Simulation summary

crystal, symmetry, case, functional, cell volume per atom [Å^3/atom]
Sn2GeS3, P-3m1, -, PET-OMAD-S (machine-learned potential), 22.0
Ta5V2C6Si, "R3m, no. 160", +2% biaxial strain in the (0001) plane, PET-OMat-S (machine-learned potential), 11.7